DFT results

Calculations on Hf substituting for Mn in D019 Mn3Ga (space group P63/mmc) (1 in 18) with r²SCAN+rVV10 (remark: not the ground state; doubtful: it includes the strain energy of another functional's geometry) yield an energy of substitution of 1.05 eV.

With PBEsol, we obtain for Ta3W13 (space group Amm2) a computed band gap of 0.00 eV.

With mBEEF, we obtain for a neutral Sr vacancy in a sheet of SrGe2As2 (35-atom cell) (remark: doubtful) a work function Φ of 5.23 eV.

Calculations on Li2BaGeO4 (space group I-42m) with PBEsol yield an E_form of -2.25 eV per atom.

With r2SCAN, we obtain for Sc6HfZr (space group Pmm2) a bulk elastic modulus of 66 GPa.

With PET-MAD-S 1.6 (machine-learned potential), we obtain for Zr3TaSi2 (space group Fmm2) a Hill shear modulus of 83.55 GPa, an isotropic Young's modulus in the Voigt–Reuss–Hill (VRH) scheme of 207.0 GPa, a ν_VRH of 0.239, an aggregate compressional wave velocity VP of 5.634 km/s, a transverse sound velocity vt of the polycrystalline aggregate of 3.300 km/s and a θD from elastic constants of 412.4 K.

With LDA, we obtain for a two-dimensional structure of SnGeS2Se2 (space group Cm) (1-layer slab) (remark: doubtful) an EA of 5.44 eV.

Calculations on V_Si^{0} (site 2 of 3) in Zr2CoPt3Si4 (space group P-4m2) (relative to the pure elements, supercell of 40 atoms) with HSE06 (remark: doubtful: it includes the strain energy of another functional's geometry) yield a ΔEf of 2.16 eV.

Calculations on Ru_Fe in TaFe4Rh (space group F-43m) (site fraction 1/16) with r2SCAN yield an average DOS within approximately ±0.4 eV of the Fermi level of 0.843 states/eV per atom, a degree of spin polarisation around EF of -30.80 %, a M_tot per cell of 35.32 μB and a largest local spin magnetic moment μ_spin of 2.399 μB.

Calculations on the (010) surface of Pd4Au3 (space group Immm) (slab thickness = 5.9 Å) with r2SCAN yield an average DOS within approximately ±0.2 eV of the Fermi level of 1.114 states/eV per atom.

With LDA, we obtain for Zn_Rh (12-fold site) in Rh2Al5 (space group P63/mmc) (site fraction 1/8) (remark: doubtful: it includes the strain energy of another functional's geometry) an energy of substitution of 3.34 eV.

Calculations on HfNb2Te6 (space group C2/m) with HSE06+D3(BJ) (remark: doubtful: it includes the strain energy of another functional's geometry) yield an E_form of -0.60 eV per atom.